DFT results

With r²SCAN on HSE06 geometries, we obtain for a pair made of B replacing Al and Be replacing Al in wurtzite aluminium nitride (P63mc) (charge 0, spin 1/2, about C1 symmetry, nucleus: N with 1 B at 1.60 Å and 2 Al at 1.95 to 1.96 Å, with the most spin) a quadrupole coupling eQVzz/h of ¹⁴N of 4.77 MHz and a net spin on the atom (in its Voronoi cell) of 0.772 electrons. With r²SCAN on HSE06 geometries, we obtain for a pair made of Li replacing Ga and O replacing N in wurtzite gallium mononitride (charge 0, spin 1/2, about Cs symmetry, nucleus: N with 3 Ga at 1.94 Å, with the most spin) a quadrupole coupling eQVzz/h of ¹⁴N of 3.60 MHz and a net spin on the atom (in its Voronoi cell) of 0.698 electrons.